First-principles data

HSE06 on r2SCAN geometries gives an O atom (bonded to 3 Ga; 3.99 Å from the defect) at an O vacancy (charge +2; the missing O was bonded to 3 Ga; nearest metals Ga at 2.1 Å, Ga at 2.6 Å, Ga at 2.7 Å, Ga at 3.1 Å and Ga at 3.4 Å) in non-crystalline In-Ga oxide of metal composition In:Ga = 1:5 (remark: such values missed their lab check; a learned potential made the glass; includes a lasting rearrangement of the glass) an electric quadrupole coupling constant C_Q of the O-17 nucleus of 4.86 MHz. rev-vdW-DF2 predicts that the reaction Mo(N(CH3)2)3(NH2)* → Mo(N(CH3)2)3(NH)* + H* on Mo/N-terminated β-Mo2N(001) (remark: this method missed its lab check) has an energy barrier for the surface reaction from the adsorbed initial state of 0.89 eV. ωB97X-D3(BJ) predicts that gaseous ReO2Cl3⁺ (doublet, cation of: trichlorodioxorhenium) has a lowest Hirshfeld spin population (N_α − N_β) on one Cl atom of 0.00 and a highest chlorine atomic spin population (Hirshfeld) of 0.52. HSE06 predicts that V_O containing one H in amorphous In_3Sn_1Zn_2O_x (remark: a learned potential made the glass; not checked against measurements) has a site-to-site standard deviation of the H incorporation energy into the vacancy from H₂ gas, per H, q = 0 (empty) and q = +1 (filled), E_F at the CBM of 0.38 eV and a site-to-site standard deviation of the H incorporation energy into the vacancy from H₂ gas, per H, q = +2 (empty) and q = +1 (filled), E_F at the CBM of 0.40 eV. r²SCAN gives an H atom (neighbours Zn at 1.59 Å (which has 3 O), In at 1.83 Å (5 O); nearest O at 2.53 and 2.58 Å) at interstitial H (charge -1; as H on metal; nearest metals Zn at 1.6 Å, In at 1.8 Å, Zn at 3.0 Å, Ga at 3.2 Å and In at 3.3 Å) in a-InGaZnO₄ (cooling rate 270 K/ps) (remark: such values missed their lab check, which had only other elements; a learned potential made the glass; usually not the lowest form at this charge; includes a lasting rearrangement of the glass) a ²H quadrupolar coupling constant (C_Q) of 0.092 MHz and an electric field gradient asymmetry parameter of 0.14. r²SCAN gives a Fe dopant on an In site in wurtzite InN [P6₃mc, No. 186] a Fe local moment for q = +1 (PAW sphere) of 3.55 Bohr magnetons and a Fe local moment for q = 0 (PAW sphere) of 3.87 Bohr magnetons. HSE06 predicts that a Zr dopant on a Si site in 3C-SiC [F4̄3m, No. 216] (uncharged) (remark: from a small supercell, whose images affect the defect strongly) has a direction-independent on-site spring constant k of zirconium of 26.5 eV/Å². PBE0-D3(BJ)//ωB97X-D3(BJ) predicts that the gas-phase dissociative ionization e⁻ + SnH2(NH2)2 → SnH(NH2)2 + H⁺ + 2 e⁻ (remark: not checked against measurements) has a reaction threshold energy from thermochemistry at 0 K of 16.53 eV.